Within r2SCAN-D4//ωB97X-D3(BJ), an intermediate in the insertion ZrCl₄(g) + SiHCl(g) → Zr(SiHCl₂)Cl₃(g) (spin singlet, new bonds made and old ones not yet broken, off-path) (remark: not checked against measurements) is found to have a H(298 K) − ΣH(free reactants, 298 K) of -105.6 kJ/mol.
Within RPBE on rescaled r2SCAN geometries, a suspended (112)-oriented film, 0.23 nm in thickness, of Al₃Hf (I4/mmm) (TiAl3-type (D0₂₂) structure, thickness 1 atomic plane) (remark: the relaxation wasn't fully converged; functionals differ widely on its moments) is found to have a maximum atomic magnetic moment of 0.00 μB.
Rh–hfac bond cleavage on Rh(100) (Rh(hfac)(CO)₂* → Rh(CO)₂* + hfac*) (hfac: hexafluoroacetylacetonate) was studied in RPBE//rev-vdW-DF2 (remark: this method puts whole depositions too far uphill), where its energy of reaction with all species adsorbed separately equals -0.17 eV.
A suspended (001)-oriented film, 3.14 nm in thickness, of IrSi (Pnma) (40 atomic layers thick, terminated on each side by Si 0.89 Å above the next Ir plane before relaxation, current in the [100] direction at 300 K) was studied in PBEsol on rescaled r2SCAN geometries (remark: not checked against measurements), where its ballistic conductance divided by width (Gb/W) equals 5.93 G₀/nm, its ballistic conductance per unit area equals 0.147 ×10¹⁵ S/m², its bulk-normalized ballistic conductance per area equals 0.734 and its relative conductivity σ/σ_bulk (constant-τ approximation, same τ for both) equals 0.449.
Within r2SCAN + T-matrix and Boltzmann transport, barium on a lattice site in cubic diamond (C) (q = -2, defect density 1×10²⁰ cm⁻³, without phonon-carrier scattering) (remark: this method missed its lab check on dopants that give free carriers) is found to have a lattice thermal conductivity at 300 K with defect scattering from the mass difference only of 513 W/(m·K) and a κL (300 K, defect IFC perturbation only) of 562 W/(m·K).
Within r2SCAN on r2SCAN+rVV10 geometries, an S atom (bonded to C, and to Al of the surface) of intact adsorbed COS on pristine (0001) facet of α-phase Al₂O₃ (surface coverage 0.73 nm⁻²) is found to have a ground-state QTAIM charge of S of -0.31 e, a final-state partial charge on S from Bader analysis, including the charge of the core hole of -0.14 e and a core-hole-induced increase in the adsorbate's Bader electron count (overestimates CT) of 0.28.
An In atom (bonded to 5 O; to 6 O without the defect; 2.44 Å from the defect) at an O vacancy (charge +2; the missing O was bonded to 2 In and 2 Zn; nearest metals In at 2.4 Å, In at 2.4 Å, Zn at 2.6 Å, Zn at 3.4 Å and Zn at 3.5 Å) in a-InGaZnO (In:Ga:Zn = 2:1:3) was studied in DFT-r2SCAN (remark: such values missed their lab check, which had only other elements; a learned potential made the glass), where its nuclear quadrupole interaction constant C_Q(¹¹⁵In) equals 237 MHz and its asymmetry ηQ of the quadrupole coupling tensor equals 0.58.
Within DFT-PBEsol, randomly distributed Cl_Mo substitutional defects in Mo₃Si (Pm3̄n) (6.2 defects per 100 lattice sites, i.e. 8% of the Mo sublattice) (remark: many defects may have changed form on relaxing) is found to have a DOS at EF of 0.52 states/(eV atom).
Sb_Ti-doped cubic SrTiO₃ (Pm-3m) at 12.5% Ti-site occupancy (2.1×10^21 cm^-3) (non-SOC calculation, ordered array of neutral impurities, host at its undoped r2SCAN lattice constants) was studied in TASK on r2SCAN geometries (remark: not checked against measurements; forms that distort the whole host were lower), where its Fermi level relative to the conduction band minimum in the rigid-band model of the undoped host with the same number of electrons equals 0.203 eV and its rigid-band DOS at EF of the host at the same n-type carrier concentration equals 1.7e+22 per eV per cm³.
An ordered monolayer of the thiol C8H18S (R-SH → RS* + ½ H2, R = octyl) on clean Cu(110) (molecules packed at 4.46 per nm², 2 to a cell) was studied in optB88-vdW on rev-vdW-DF2 geometries (remark: this kind of calculation missed its lab check; without the metal adatoms that real thiolates bind; such changes were mostly too negative; noisy by about 0.05 eV; a thicker slab binds a little more weakly), where its work-function modification Δϕ due to the coating equals -0.64 eV.
A defect pair of fluorine at the carbon position and a fluorine interstitial defect in 4H-SiC (P6₃mc) (at the k site of C, total magnetic moment 0 μ_B for q = +2 and 1 μ_B for q = +1) was studied in DD-r2SCAN, where its mass-weighted structural difference ΔQ = (Σ mi ΔR_i²)^½ between charge states +2 and +1 equals 0.51 amu^½ Å and its largest atomic displacement between the +2 and +1 charge states equals 0.04 Å.
An ordered monolayer of the thiol C18H38S (R-SH → RS* + ½ H2, R = octadecyl) on clean W(110) was studied in optB88-vdW on rev-vdW-DF2 geometries (remark: not checked against measurements; a small difference, which magnifies errors), where its energy change per molecule added on taking the packing density from 3.54 to 4.04 per nm² (negative if energy is released) equals -4.2 eV and its energy change per molecule added on taking the packing density from 4.04 to 4.72 per nm² (negative if energy is released) equals -4.6 eV.
La on Hf's site next to interstitial H in HfZrO4 (Pc) (polar orthorhombic phase, Hf and Zr in alternate (001) planes, charge -1, spin 1/2, about C1 symmetry, nucleus: O with 2 Zr at 2.11 to 2.30 Å and 2 Hf at 2.13 to 2.20 Å, 2.3 Å from the atom with the most spin) was studied in DFT-HSE06 (remark: this charge is never the stable one), where its isotropic part of the ¹⁷O hyperfine tensor equals -6.98 MHz, its ¹⁷O anisotropic HFCC A_aniso (A∥ = A_iso + 2A_aniso) equals -3.18 MHz, its quadrupolar coupling constant χ of oxygen-17 equals -1.12 MHz, its asymmetry of the EFG tensor equals 0.70, its integrated spin magnetization in the atom's Voronoi volume equals 0.031 electrons and its spin-up minus spin-down s occupation in the atom's PAW sphere equals 0.001 electrons.
One HF molecule in amorphous SiO2 of ordinary density, built by bond switching (at one cell's lowest site, centred 2.63 Å from the nearest atom of the undisturbed glass, closest contact H to O 1.70 Å) was studied in r2SCAN on r2SCAN+rVV10 geometries (remark: not checked against measurements; the glass is a bond-switching model), where its solution energy (relative to the free gas, negative if bound) equals -0.45 eV.
Within r2SCAN+rVV10, iridium at the arsenic position in α-As₂Se₃ (site 4e (3 × Se, mean bond length 2.43 Å)) (remark: a lower state may be missing; the spin is unsure) is found to have a number of unpaired electrons per defect of charge +1 of 1, a number of unpaired electrons per defect of charge 0 of 0.0, a number of unpaired electrons per defect of charge -2 of 0.0, a number of unpaired electrons per defect of charge -3 of 1 and a m_loc(Ir), q = -3, PAW-sphere projection of 0.11 μB.
Within rev-vdW-DF2, C adsorbed on Ru(101̄1) (most favorable site, 1.5 C atoms nm⁻²) (remark: this method missed its lab check on pure metals) is found to have an energy of adsorption per C atom from CH₄ gas, releasing 2 H₂ to the gas phase (negative for an exothermic reaction) of 0.49 eV.